## bond-switch-generated a-SiO2 of normal density, reaction Si-O + HCl → Si-Cl + H-O of one molecule with one Si-O bond, one bond selected for low E_TS, r = 1.64 Å, CN(attacked Si) = 4 O, CN(leaving O) = 2 Si, θ(Si–O–Si) = 113°
transition-state theory on r2SCAN+rVV10 results
remark: not checked against measurements; the glass is a bond-switching model; rough, as the saddle's unstable mode wasn't resolved; no tunnelling or back reaction
log10 of the prefactor in s⁻¹ (including the zero-point term, 25 °C): 12.1
log10 of the rate constant in s⁻¹ (once the molecule is beside the bond, 400 °C): 4.3
log10 of the rate per bond in s⁻¹ (in equilibrium with the gas at 1 bar, 400 °C): -0.4
log10 of the prefactor in s⁻¹ (including the zero-point term, 400 °C): 12.0
log10 of the rate constant in s⁻¹ (once the molecule is beside the bond, 900 °C): 7.5
log10 of the rate per bond in s⁻¹ (in equilibrium with the gas at 1 bar, 900 °C): 2.1

## hydrogenated amorphous silicon carbide (SiC:H) with 42% H (modelled as Si40C44H60), reaction Si-C + CH3OH → Si-OCH3 + H-C of one molecule with one Si-C bond, at one 1.89 Å bond picked for a low product, with the attacked Si bonded to 4 C, and the leaving C to 1 H and 3 Si at angles of 84°, 113° and 116° to the bond
transition-state theory on r2SCAN+rVV10 results
remark: not checked against measurements; the glass is a bond-switching model; no tunnelling or back reaction
log10 of the prefactor in s⁻¹ (including the zero-point term, 900 °C): 12.4

## borosilicate glass with four B to 15 Si (modelled as Si30B8O72), reaction B-O + HCl → B-Cl + H-O of one molecule with one B-O bond, at one 1.37 Å bond picked for a low transition state, with the attacked B bonded to 3 O, and the leaving O to 1 B and 1 Si at an angle of 130° to the bond
transition-state theory on r2SCAN+rVV10 results
remark: not checked against measurements; the glass is a bond-switching model; the attacked bond doesn't fully break; no tunnelling or back reaction
log10 of the prefactor in s⁻¹ (including the zero-point term, 900 °C): 11.8